{"compound": "amorphous gallium-zinc oxide (5:1 Ga:Zn)", "system": "Ga atom (with a share of the trapped electrons; neighbours O at 1.86, 1.90 and 1.95 Å; nearest metal Ga at 2.46 Å; 1.48 Å from the defect) at an O vacancy with one H 2.1 Å away (charge -1; as H on metal; the missing O was bonded to 3 Ga; the metals nearest to the vacant site are Ga at 1.5 Å, Ga at 1.7 Å, Ga at 2.5 Å, Ga at 3.5 Å and Zn at 3.5 Å)", "method": "DFT (r2SCAN)", "remark": "such values missed their lab check; a learned potential made the glass; metals trap two of the electrons; the sign means little, as η is near 1", "nuclear quadrupole coupling constant C_Q of ⁷¹Ga [MHz]": 18.5, "EFG asymmetry parameter η": 0.90}
{"compound": "amorphous Ga-Zn oxide (Ga:Zn = 2:1)", "system": "Ga atom (bonded to 4 O at 1.81 to 1.90 Å) (the higher in coupling of 2 such), defect-free, quenched sample 8", "method": "HSE06 on r²SCAN geometries", "remark": "such values missed their lab check; a learned potential made the glass", "nuclear quadrupole coupling constant C_Q of ⁷¹Ga [MHz]": 14.3}
{"compound": "a-Ga2O3", "system": "Ga atom (bonded to 5 O; 2.97 Å from the defect) at interstitial H (charge -1; as a hydroxyl; nearest metals Ga at 2.4 Å, Ga at 2.4 Å, Ga at 2.5 Å, Ga at 3.0 Å and Ga at 3.2 Å)", "method": "HSE06 on r²SCAN geometries", "remark": "such values missed their lab check; a learned potential made the glass; metals trap two of the electrons", "nuclear quadrupole coupling constant C_Q of ⁷¹Ga [MHz]": 24.3}
{"compound": "amorphous indium-gallium oxide (1:2 In:Ga)", "system": "Ga atom (bonded to 4 O; 2.87 Å from the defect) at interstitial H (charge -1; as a hydroxyl; nearest metals Ga at 2.4 Å, Ga at 2.6 Å, In at 2.7 Å, Ga at 2.9 Å and In at 2.9 Å)", "method": "DFT (r2SCAN)", "remark": "such values missed their lab check; a learned potential made the glass; metals trap two of the electrons, and in HSE06 such forms are almost never as stable as charge +1; includes a lasting rearrangement of the glass; the sign means little, as η is near 1", "nuclear quadrupole coupling constant C_Q of ⁷¹Ga [MHz]": -11.8, "EFG asymmetry parameter η": 0.90}
{"compound": "amorphous indium-gallium oxide (1:5 In:Ga)", "system": "Ga atom (bonded to 5 O; 2.19 Å from the defect) at an O vacancy holding one H (charge -1; as H on metal; the missing O was bonded to 3 Ga; nearest metals Ga at 1.7 Å, Ga at 1.8 Å, Ga at 2.2 Å, In at 3.2 Å and Ga at 3.4 Å)", "method": "HSE06 on r²SCAN geometries", "remark": "such values missed their lab check; a learned potential made the glass; metals trap two of the electrons, and in HSE06 such forms are almost never as stable as charge +1; the sign means little, as η is near 1", "nuclear quadrupole coupling constant C_Q of ⁷¹Ga [MHz]": -10.6}
{"compound": "amorphous indium gallium zinc oxide with an atomic ratio of In:Ga:Zn = 2:3:1", "system": "Ga atom (bonded to 4 O at 1.83 to 1.88 Å) (the highest in coupling of 5 such), defect-free, melt-quenched sample 3", "method": "HSE06 on r²SCAN geometries", "remark": "such values missed their lab check; a learned potential made the glass", "nuclear quadrupole coupling constant C_Q of ⁷¹Ga [MHz]": 18.0}
{"compound": "amorphous In-Ga-Zn oxide (In:Ga:Zn = 1:4:1)", "system": "Ga atom (bonded to 5 O at 1.91 to 2.02 Å), defect-free, quenched sample 5", "method": "DFT (r2SCAN)", "remark": "such values missed their lab check; a learned potential made the glass", "nuclear quadrupole coupling constant C_Q of ⁷¹Ga [MHz]": 15.8, "EFG asymmetry parameter η": 0.48}